| Formula | Symmetry | System | Method | Remark | Result |
|---|---|---|---|---|---|
| gas-phase proton-transfer reaction RhCl3F3 + HCl → RhCl4F2 + HF | - | - | transition-state theory with Eckart tunneling on ωB97M-V//ωB97X-D3(BJ) | this method missed its lab check on rates; a ground state's spin is unsure; a species has a lower, rearranged form; overstated, as the saddle lies below the reactants | log10 of the rate constant in cm³ molecule⁻¹ s⁻¹ (100 °C, high-pressure limit) -9.5; log10 of the rate constant in cm³ molecule⁻¹ s⁻¹ (200 °C, high-pressure limit) -9.9; log10 of the rate constant in cm³ molecule⁻¹ s⁻¹ (300 °C, high-pressure limit) -10.3; log10 of the rate constant in cm³ molecule⁻¹ s⁻¹ (400 °C, high-pressure limit) -10.6 |
| antipolar Pbca phase of Hf0.5Zr0.5O2 with 12.5% Ce substitution on the cation sublattice | - | lattice-matched to the polar phase's (001) plane under 0% biaxial strain, own minimum-energy orientation, cation disorder from a single Hf14Zr14Ce4O64 SQS | r2SCAN+rVV10 | - | effective coordination number of O 3.4; mean bond length of O 2.155 Å |
| one S atom on free-standing monolayer 1H-WSe2 with two Se vacancies, one in each face and as close as they can be | - | - | r2SCAN+rVV10 | r2SCAN+rVV10 missed the one such barrier measured; bonds of the sheet break open; only between two bound sites, not for getting free; assumes that the spin changes freely; leaving the opening costs more | barrier to pass through the sheet from where it lands 2.04 eV |
| the reaction cyclo[C(CH3)CH(O)CHCHCH]* → (MeCp)* + O* on Ir(100) | - | - | rev-vdW-DF2 | - | C-O distance in the transition state (breaking bond) 1.92 Å; magnitude of the transition state's imaginary frequency (rigid slab) 375 cm-1; net Bader charge on the adsorbate in the transition state -0.73 e; zero-point correction to the forward barrier -0.10 eV |
| beta-N4Si3 | P6_3/m | C_Si–Mg_Si pair, charge -1, spin 1/2, about C1 symmetry, nucleus: Si with 4 N at 1.70 to 1.74 Å, 1.7 Å from the atom with the most spin | PBEsol on HSE06 geometries | - | net spin on the atom (in its Voronoi cell) 0.010 electrons |
| Al3Cu2 | P-3m1 | isolated 2 nm thick (0001) slab, 20 atomic layers thick, terminated on each side by Al 0.95 Å above the next Cu plane before relaxation, current in the [11-20] direction at 300 K | RPBE on rescaled r2SCAN geometries | not checked against measurements; run without spin, though it may be magnetic | ballistic conductance per width (Fermi level shifted by -0.2 eV) 16.1 G₀/nm; ballistic conductance per width (Fermi level shifted by -0.1 eV) 15.6 G₀/nm; ballistic conductance per width (Fermi level shifted by +0.1 eV) 16.0 G₀/nm; ballistic conductance per width (Fermi level shifted by +0.2 eV) 16.0 G₀/nm |
| α-cristobalite SiO2(101) with 4.9 single silanols per nm² | - | reaction O-H* + V(NEtMe)4 → O-V(NEtMe)3* + HNEtMe (first ligand exchange), 1.63 nm² cell | rev-vdW-DF2//r2SCAN+rVV10 | r2SCAN+rVV10 missed its lab check on barriers; a barrierless path may exist; a higher saddle may lie on the way; other bonds change too; the saddle covers only a later part of the step; the saddle covers only part of the step | reverse barrier (from the adsorbed products) 0.71 eV |
| gas-phase ion-pair formation e⁻ + SbCl3(SMe2) → SbCl2(SMe2)⁺ + Cl⁻ + e⁻ | - | - | r2SCAN-D4//ωB97X-D3(BJ) | not checked against measurements | thermochemical threshold energy at 0 K 6.18 eV |
| single In adatom on a WSe2 monolayer | - | - | r2SCAN+rVV10 | - | distance to the nearest Se atom (at its lowest site) 2.97 Å; height above the clean surface's outermost atom (at its lowest site) 2.44 Å; Bader charge (at its lowest site) 0.44 e; magnitude of its Hirshfeld spin moment (at its lowest site) 0.33 μB |
| clean p(2×2)-reconstructed Ge(100) surface with asymmetric (buckled) dimers after uptake of 4.7 I atoms/nm² | - | reaction I(g) → I(surface), in-plane supercell area: 1.28 nm2 | HSE06//r2SCAN+rVV10 | r2SCAN+rVV10 missed its lab check on metals | mean reaction energy (from zero up to this coverage) -2.44 eV |
| cleavage of CH3NC(CH3)NCH2* into CH3NC(CH2)NCH2* and H* on Al/Cu-terminated η2-CuAl(001) (setting with b shortest and a longest) | - | - | rev-vdW-DF2 | this method missed its lab check | activation barrier from the adsorbed reactant 1.50 eV; energy of the transition state relative to the gas-phase reactant -2.12 eV |
| diamond cubic Si | Fd-3m | Au_Si–Se_Si pair, charge 0, spin 1/2, about Cs symmetry, nucleus: Si with 4 Si at 2.36 to 2.37 Å, 3.79 Å from the atom with the most spin, mean of 2 alike | PBEsol on HSE06 geometries | not a gapped ground state in this method; sensitive to the k-mesh | net spin on the atom (in its Voronoi cell) 0.037 electrons |
| amorphous In-Ga-Zn oxide (In:Ga:Zn = 5:1:3) | - | Zn atom (neighbours O at 1.94, 1.94 and 1.98 Å; H at 1.62 Å; nearest metal Zn at 2.85 Å; 1.62 Å from the defect) at an O vacancy holding one H (charge -1; as H on metal; the missing O was bonded to 2 In and 2 Zn; nearest metals In at 1.7 Å, In at 2.0 Å, Zn at 2.3 Å, Zn at 2.9 Å and Ga at 3.6 Å) | LAK on r2SCAN geometries | such values missed their lab check; a learned potential made the glass; it may ionize in a larger cell; metals trap two of the electrons, and in HSE06 such forms are almost never as stable as charge +1 | quadrupole coupling C_Q of ⁶⁷Zn 21.1 MHz; field-gradient asymmetry η 0.79 |
| isolated Mg adatom at a close-packed step edge of Ta(110) | - | - | transition-state theory on r2SCAN+rVV10 with PBEsol's prefactor | this method missed its lab check on barriers; the program warned about an electronic state; the slab's magnetism may be an artefact; only a scale, as the barrier is under 3 kT | rate per path of hopping on the terrace (250 °C) 1.4e+11 s⁻¹; rate per path of hopping on the terrace (400 °C) 2.5e+11 s⁻¹ |
| HfN | Fm-3m | isolated 1.12 nm thick (110) slab, 7 atomic layers thick, [001] transport direction, T = 300 K | PBEsol on rescaled r2SCAN geometries | not checked against measurements | ballistic conductance per width (Fermi level shifted by -0.2 eV) 10.6 G₀/nm; ballistic conductance per width (Fermi level shifted by -0.1 eV) 11.3 G₀/nm; ballistic conductance per width (Fermi level shifted by +0.1 eV) 11.9 G₀/nm; ballistic conductance per width (Fermi level shifted by +0.2 eV) 12.2 G₀/nm |
| bare β-Ga2O3(010) | - | ligand transfer O* + Htfac → O-H* + tfac* (tfac = trifluoroacetylacetonate), which hands tfac to a top Ga atom (originally bonded to 3 O), 1.37 nm² cell | r2SCAN+rVV10 | not checked against measurements; the surface is metastable, as it has a lower form | adsorption energy before reaction (negative if bound) -1.80 eV; reaction energy (from the separated reactants to the product) -3.16 eV; reaction energy (from the separated reactants to the product, in the surface's lowest form found) -3.62 eV |
| reaction Pt(CH3)2(cod)(g) + 2 HCHO(g) → Pt(s) + 5 C2H2(g) + 2 CO(g) + 6 H2(g) | - | cod: 1,5-cyclooctadiene | RPBE//rev-vdW-DF2 | this method missed its lab check, putting depositions too far uphill | electronic reaction energy 12.13 eV; reaction free energy with each gas at 1 bar (200 °C) 3.58 eV; reaction free energy with each gas at 1 bar (300 °C) 2.13 eV; reaction free energy with each gas at 1 bar (400 °C) 0.66 eV |
| diffusion of the interstitial H along the (10-11) twin boundary in WC-type TaN | - | - | RPBE | not checked against measurements | segregation energy from the same defect in bulk TaN (negative if bound) -1.10 eV |
| corundum (Al2O3) | - | Ca_Al–V_O pair, charge +1, atom: Ca with 7 O at 2.10 to 2.87 Å, part of the defect | HSE06 ΔSCF on r2SCAN geometries | such values missed their lab check, which had only other elements | core-level Ca 2p binding-energy shift (relative to Ca on Al's site at charge -1) 2.41 eV |
| 16-formula-unit rutile TiO2 cell containing 3 B in place of Ti and 1 more in interstitial positions | - | lowest-energy configuration found, relaxed to zero stress, space group P1, parent rutile axes with a ≤ b | DFT-LDA | not checked against measurements; the rutile cell can't hold a distortion that may lower it; the cell is polar, so this may be a frozen ferroelectric's response; undoped rutile TiO2 comes out much too soft; includes local shifts around the defects | ionic polarization from formal charges 39.7 μC/cm² |
| Al3Hf | I4/mmm | isolated 0.66 nm thick (001) slab, D022-ordered, 3-monolayer slab, Al termination at both surfaces, T = 300 K, current parallel to [010] | PBEsol on rescaled r2SCAN geometries | not checked against measurements | ballistic conductance per width (Fermi level shifted by -0.2 eV) 3.87 G₀/nm; ballistic conductance per width (Fermi level shifted by -0.1 eV) 3.82 G₀/nm; ballistic conductance per width (Fermi level shifted by +0.1 eV) 5.87 G₀/nm; ballistic conductance per width (Fermi level shifted by +0.2 eV) 6.12 G₀/nm |
| HfOF2 in the amorphous phase | - | ligand transfer F* + Si(CH3)4 → CH3* + SiF(CH3)3, which hands CH3 to a top Hf atom (originally bonded to 6 F), in-plane supercell area: 1.39 nm2 | r2SCAN+rVV10 | one site of one small amorphous model | length of the new C-Hf bond in the product 2.16 Å |
| dissociation of SiH3Br* into SiH2Br* and H* on the Si-terminated HfSi(210) surface (lattice parameters b < c < a) | - | - | harmonic transition-state theory on rev-vdW-DF2 | this method missed its lab check on barriers; it probably has a faster way to split | log10 of the forward rate constant in s⁻¹ (200 °C) 10.0; log10 of the forward rate constant in s⁻¹ (300 °C) 10.6; log10 of the forward rate constant in s⁻¹ (400 °C) 11.0; log10 of the backward rate constant in s⁻¹ (300 °C, per site at unit coverages) 10.3; log10 of the reaction probability per collision from the gas (300 °C) 0.0 |
| Cu at the coincidence boundary between Ir (111) and Ti (0001) | - | Ir site, d = 3.3 Å from interface, 1.02 nm²/solute atom, surface cells 16:13, twist θ = 13.9°, ε(Ti) = 2.7% and 2.7% | DFT (r2SCAN) | not checked against measurements; an idealized interface, with no sites tried inside the Ti; the interface's composition is only metastable; a lower structure may exist | segregation energy from a substitutional site in bulk Ir (negative if bound) -0.24 eV |
| bare anatase TiO2(001) surface | - | etch step *Ti + *OH + HCl(g) → *Ti-Cl + H2O(g) (HCl turning OH into H2O; once the site has reacted with 1 HCl), in-plane supercell area: 1.28 nm2 | rev-vdW-DF2//r2SCAN+rVV10 | not checked against measurements; other bonds change too; the surface is metastable, as it has a lower form | reaction energy (from the separated reactants to the adsorbed products, before desorption) -1.91 eV |
| wurtzite AlN | P6_3mc | Ga_Al–Ti_Al pair, charge 0, spin 1/2, about C1 symmetry, nucleus: Al with 4 N at 1.87 to 1.90 Å, 3.15 Å from the atom with the most spin | DD-PBE0 on HSE06 geometries | the isotropic part lacks core polarization | isotropic ²⁷Al hyperfine coupling a 13.4 MHz; axial ²⁷Al hyperfine coupling b (A∥ = a + 2b) 1.16 MHz |
| OH/4H-SiC(0001) (1 ML, Si on-top sites) | - | band of the Si-O stretch of OH bonded to Si (the higher in wavenumber of 2 such; one mode per cell) at the reacting site before the step O-H* + Hf(NMe2)4 → O-Hf(NMe2)3* + HNMe2, slab model with a cell area of 1.0 nm² | r2SCAN+rVV10 | an idealized termination | harmonic wavenumber 911 cm-1; harmonic wavenumber with D in place of H 908 cm-1 |
| gas-phase silylation TaH3Cp2 + SiH4 → TaH2(SiH3)Cp2 + H2 | - | - | ωB97M-V//ωB97X-D3(BJ) | not checked against measurements | reaction enthalpy at 298 K -25.7 kJ/mol; Gibbs energy of reaction at 100 °C and 1 bar -17.3 kJ/mol; Gibbs energy of reaction at 200 °C and 1 bar -15.1 kJ/mol; Gibbs energy of reaction at 300 °C and 1 bar -13.0 kJ/mol; Gibbs energy of reaction at 400 °C and 1 bar -11.1 kJ/mol |
| a-InGaZnO (In:Ga:Zn = 1:1:2) | - | O atom (bonded to 3 In and 1 Ga at 1.92 to 2.20 Å), pristine, quenched model 7 | LAK on r2SCAN geometries | such values missed their lab check; a learned potential made the glass | quadrupole coupling C_Q of ¹⁷O -2.42 MHz |
| C interstitial at the Σ3(111)[1-10] symmetric tilt boundary in CaF2-type NiSi2 | - | Γ = 1/0.88 atoms/nm² | DFT (r2SCAN) | not checked against measurements | Rice-Wang change in the work of separation per solute atom (negative if embrittling) (solute at its most stable site on either fracture surface) 0.01 eV; change in the work of separation per area (solute at its most stable site on either fracture surface) 0.00 J/m² |
| zinc-blende GaSb | F-43m | Ga on Sb's site, in its lowest form at each charge | hybrid DFT (HSE06) | not checked against measurements | transition level above valence band (-1/-2) 0.20 eV; pressure coefficient of the transition level's height above the valence band (-1/-2) 4 meV/GPa; pressure coefficient of the transition level's depth below the conduction band (-1/-2) 149 meV/GPa |
| (110) NiF2 | - | reaction Ni* + 2 F* + HCOOH(g) → Ni vacancy + NiF(HCOO)(g) + HF(g) at a top Ni atom (originally bonded to 5 F), in-plane supercell area: 1.20 nm2 | RPBE//r2SCAN+rVV10 | r2SCAN+rVV10 missed its lab check on which materials etch | overall reaction energy per atom removed 2.66 eV |